Calculated properties

At the r2SCAN level, polar orthorhombic (Pca21) Hf0.5Zr0.5O2 with Gd on 6.25% of the cation sites and compensating vacancies on 1.56% of the O sites ((111) film at +1% biaxial strain, one quasi-random Hf15Zr15Gd2O63 cell, single domain, axis 1 the long one and 3 along the polarization as counted from fluorite) (remark: not checked against measurements) shows a piezoelectric constant e33 of -1.25 C/m², a piezoelectric constant e31 of -2.02 C/m², a piezoelectric constant e32 of -1.71 C/m², a piezoelectric constant e15 of -0.33 C/m² and a piezoelectric constant e24 of 0.64 C/m². According to r²SCAN+rVV10, polar orthorhombic (Pca21) ZrO2 with Sc on 3.12% of the cation sites and Nb on 3.12% of the cation sites (stress-free, one quasi-random Zr30ScNbO64 cell, single domain, axis 1 the long one and 3 along the polarization as counted from fluorite) (remark: not checked against measurements) has a piezoelectric constant e33 of -1.66 C/m², a piezoelectric constant e31 of -1.82 C/m², a piezoelectric constant e32 of -1.95 C/m², a piezoelectric constant e15 of -0.28 C/m² and a piezoelectric constant e24 of 0.74 C/m². At the r²SCAN+rVV10 level, wurtzite AlN with In on 8.33% of the cation sites, with the dopants confined to every second basal plane (stress-free, Al44In4N48 cell, single domain) (remark: not checked against measurements) shows a piezoelectric constant e33 of 1.43 C/m², a piezoelectric constant e31 of -0.60 C/m², a piezoelectric constant e15 of -0.34 C/m² and a piezoelectric constant e31,f of a clamped film of -1.00 C/m². At the r²SCAN+rVV10 level, (Zn, Hf)-codoped w-Al0.75Sc0.25N with Zn on 2.08% and Hf on 2.08% of cation sites (stress-free, one quasi-random Al34Sc12HfZnN48 cell, single domain) (remark: not checked against measurements) shows a piezoelectric constant e33 of 2.23 C/m², a piezoelectric constant e31 of -0.70 C/m², a piezoelectric constant e15 of -0.28 C/m² and a piezoelectric constant e31,f of a clamped film of -1.88 C/m². At the LDA level, wurtzite GaN with Sc on 16.7% of the cation sites ((0001) film at +3% biaxial strain, one quasi-random Ga40Sc8N48 cell, single domain) (remark: not checked against measurements) shows a piezoelectric constant e33 of 1.99 C/m², a piezoelectric constant e31 of -0.30 C/m², a piezoelectric constant e15 of -0.15 C/m² and a piezoelectric constant e31,f of a clamped film of -1.15 C/m². According to r2SCAN, polar orthorhombic (Pca21) HfO2 with Ce on 6.25% of the cation sites ((111) film at -1% biaxial strain, one quasi-random Hf30Ce2O64 cell, single domain, axis 1 the long one and 3 along the polarization as counted from fluorite) (remark: not checked against measurements) has a piezoelectric constant e33 of -1.40 C/m², a piezoelectric constant e31 of -1.54 C/m², a piezoelectric constant e32 of -1.43 C/m², a piezoelectric constant e15 of -0.19 C/m² and a piezoelectric constant e24 of 0.66 C/m². At the LDA level, (Zn, Si)-codoped w-Al0.75Sc0.25N with Zn on 8.33% and Si on 8.33% of cation sites (stress-free, one quasi-random Al28Sc12Si4Zn4N48 cell, single domain) (remark: not checked against measurements) shows a piezoelectric constant e33 of 2.36 C/m², a piezoelectric constant e31 of -0.75 C/m², a piezoelectric constant e15 of -0.33 C/m² and a piezoelectric constant e31,f of a clamped film of -2.06 C/m². According to LDA, wurtzite GaN with 8.33% Sc on the cation sublattice ((0001) film at +3% biaxial strain, one quasi-random Ga44Sc4N48 cell, single domain) (remark: not checked against measurements) has a piezoelectric constant e33 of 1.56 C/m², a piezoelectric constant e31 of -0.24 C/m², a piezoelectric constant e15 of -0.16 C/m² and a piezoelectric constant e31,f of a clamped film of -0.76 C/m². According to PBEsol, wurtzite AlN with Sc on 33.3% of the cation sites (stress-free, one quasi-random Al32Sc16N48 cell, single domain) has a piezoelectric constant e33 of 2.69 C/m², a piezoelectric constant e31 of -0.78 C/m², a piezoelectric constant e15 of -0.25 C/m² and a piezoelectric constant e31,f of a clamped film of -2.71 C/m². According to LDA, (Mg, Si)-codoped w-GaN with Mg on 8.33% and Si on 8.33% of cation sites (stress-free, one quasi-random Ga40Mg4Si4N48 cell, single domain) (remark: not checked against measurements) has a piezoelectric constant e33 of 0.85 C/m², a piezoelectric constant e31 of -0.48 C/m², a piezoelectric constant e15 of -0.33 C/m² and a piezoelectric constant e31,f of a clamped film of -0.70 C/m². At the PBEsol level, polar orthorhombic (Pca21) ZrO2 with Ti on 6.25% of the cation sites ((111) film at 0% biaxial strain, one quasi-random Zr30Ti2O64 cell, single domain, axis 1 the long one and 3 along the polarization as counted from fluorite) (remark: not checked against measurements) shows a piezoelectric constant e33 of -1.99 C/m², a piezoelectric constant e31 of -2.53 C/m², a piezoelectric constant e32 of -2.34 C/m², a piezoelectric constant e15 of -0.47 C/m² and a piezoelectric constant e24 of 0.73 C/m². At the r2SCAN level, wurtzite AlN with Hf on 6.25% of the cation sites and compensating vacancies on 2.08% of the cation sites ((0001) film at 0% biaxial strain, one quasi-random Al44Hf3N48 cell, single domain) (remark: not checked against measurements) shows a piezoelectric constant e33 of 1.65 C/m², a piezoelectric constant e31 of -0.55 C/m², a piezoelectric constant e15 of -0.31 C/m² and a piezoelectric constant e31,f of a clamped film of -1.09 C/m².